monoclinic HfSSe (space group #8) | rev-vdW-DF2 | cell volume per atom 23.5 Å3/atom
orthorhombic CdAg2SiS4 (space group #31) | LDA | cell volume per atom 21.0 Å3/atom
TaAg3 (space group P4/mmm) | SCAN | cell volume per atom 17.3 Å3/atom
rhombohedral Zn2Cd2MgSe5 (space group #160) | r2SCAN+D3(BJ)-ATM | cell volume per atom 25.5 Å3/atom
orthorhombic MgCa2TeS2 (space group #71) | SevenNet-0 (machine-learned potential) | cell volume per atom 24.3 Å3/atom
orthorhombic MgCa7C16 (space group #69) | r²SCAN | cell volume per atom 16.7 Å3/atom
Ba3Ti2O7 (space group I4/mmm) | GGA-PBEsol | cell volume per atom 14.1 Å3/atom
cubic ZnSe2 (space group #225) | LDA | cell volume per atom 20.8 Å3/atom